DFT results

- unsupported (0001) nanosheet of 7 cation layers taken from the wurtzite polymorph of AlN (P6_3mc), 2×2 cell, with 3 × (OH⁻ added on the positive face and H⁺ added on the negative face), doped with 1 Ga for Al per 33 Å² cell, dopants in the outermost cation layer at the polarization's positive face: one-shot HSE06 on r²SCAN+rVV10 orbitals and geometries (remark: the same calculation in r2SCAN+rVV10 missed its lab check) segregation energy from the film's middle (negative if favorable) 0.052 eV per Ga
- freestanding (100)-oriented Hf0.5Zr0.5O2 thin film 6 cation layers thick, cut from the ferroelectric orthorhombic Pca2_1 phase, polar axis c, Hf and Zr in alternate planes, 1×2 cell, bare, doped with 2 Ga for Hf and 1 O vacancy per 51 Å² cell, dopants in the second cation layer at the face with the lower vacuum level before doping: r²SCAN on r²SCAN+rVV10 geometries (remark: the same calculation in r2SCAN+rVV10 missed its lab check; the doped film is only metastable; the doped film is only metastable with the dopants in the middle) segregation energy from the film's middle (negative if favorable) -0.547 eV per Ga